r2SCAN+rVV10 predicts that amorphous 76.5HfO2–16.7Al2O3–6.8La2O3 (mol%) (remark: a learned potential made the glass) has a harmonic c_V at 100 K of 0.129 J/g·K, a harmonic c_V at 150 K of 0.195 J/g·K, a harmonic c_V at 200 K of 0.248 J/g·K, a harmonic c_V at 250 K of 0.289 J/g·K, a harmonic c_V at room temperature of 0.320 J/g·K and a harmonic c_V at 400 K of 0.359 J/g·K.